Simulation summary

Within RPBE at r²SCAN's lattice, the Mg_Si–Vac_N pair in β-trisilicon tetranitride (Cs-symmetric defect, net charge -1) is found to have a mean distance from Mg to 3 N neighbours (for the defect's Mg) of 1.948 Å.